Simulation summary

## CaCu3Ir4O12 (space group Im-3)
r²SCAN results
remark: the magnetic order is undecided
net magnetization: 0.05 μB/atom

## rubidium ytterbium hydride Rb3Yb2H7 (space group I4/mmm)
GGA-PBE results
net magnetization: 0.00 μB/atom

## sodium lithium aluminum fluoride NaLi2AlF6 (space group Pc)
HSE results
calculated Eg (direct): 10.52 eV

## potassium tin oxide K2Sn2O3 (space group I2_13)
r²SCAN results
r2SCAN high-frequency relative permittivity: 4.74

## Hf-Ni-Pt compound Hf2NiPt (space group Pmn2_1)
r²SCAN results
ΔEf: -0.83 eV per atom

## gallium trichloride (space group C2/m)
HSE results
calculated Eg (direct): 5.65 eV

## diborane (space group P2_1/c)
r2SCAN+rVV10 results
ρ_calc: 0.66 g/cm³
energy of cohesion: 3.37 eV per atom
lab value: B2H6 (phase not stated): density 0.577 g/cm³ (90 K, solid)

## CaB2C2 (space group I4/mcm), carriers: electrons
HSE06 with spin-orbit coupling where it matters results
conduction-band effective mass: 0.57 m_0

## MoSi3N4F4 (space group R3m)
a learned potential, harmonic, on a structure that the potential relaxed and DFT didn't results
lowest Γ-point optical phonon frequency from a machine-learned potential (negative if imaginary): -33 1/cm
highest Γ-point phonon frequency without LO-TO splitting (machine-learning potential): 1082 1/cm
lowest cell-doubling zone-boundary phonon frequency (MLIP, imaginary modes shown as negative): -33 1/cm
largest imaginary phonon frequency from a machine-learning potential (given as negative, 0 if none): -33 1/cm
highest phonon frequency from a machine-learned interatomic potential: 1083 1/cm

## Rb3U3Se2S4 (space group C2/m)
GGA-PBE results
max. atomic moment: 2.41 Bohr magnetons
spontaneous magnetization: 0.30 T
magnitude of the spin polarization at the Fermi level: 100 %
min(E_non-FM) − EFM: 0.0 meV per magnetic atom

## Ca2MnFeO5 (space group Ima2)
r2SCAN+U results
ρ_calc: 4.07 g/cm³
formation energy with respect to competing phases: 8 meV/atom

## Li-Sn compound Li7Sn2 (space group P-3m1)
derived from the RPA on formation and cohesion (on PBEsol's orbitals) results
ΔEf per Li atom (RPA): -0.53 eV

## cubic antiperovskite rubidium auride oxide
r2SCAN+rVV10 results
ρ_calc: 4.82 g/cm³
formation energy with respect to competing phases: 35 meV/atom
energy of cohesion: 2.57 eV per atom

## cesium bismuth manganese chloride Cs9Bi2Mn2Cl7 (space group I4/mmm)
r2SCAN+rVV10 results
average volume per atom: 40.1 Å³ per atom

## potassium nickel molybdenum oxide K8Ni2Mo3O16 (space group P-1)
r2SCAN+U results
ΔEf: -1.89 eV per atom

## YAcNb2O8 (space group I-4)
HSE results
calculated band gap: 5.52 eV

## lithium zinc sulfide Li2ZnS2 (space group P-4m2)
HSE results
calculated band gap: 3.86 eV

## VWO4 (space group P-1)
r2SCAN+U results
ΔEf: -2.30 eV per atom

## Sc2Br3 (space group C2/m)
r2SCAN+rVV10 results
average volume per atom: 27.8 Å³ per atom

## Ga2PO4F3 (space group R3)
HSE results
calculated band gap: 5.58 eV

## Co2LiTeO6 (space group R3)
r2SCAN+U results
average volume per atom: 10.1 Å³ per atom

## La2SnS (space group R-3m)
GGA-PBE results
ΔEf: -1.38 eV per atom

## Na2CuAlAs2 (space group Ibam)
DD-r2SCANH with spin-orbit coupling results
calculated band gap: 1.69 eV

## In2Ni7Si8O26 (space group P-1)
r2SCAN+U results
ρ_calc: 4.83 g/cm³
formation energy with respect to competing phases: 59 meV/atom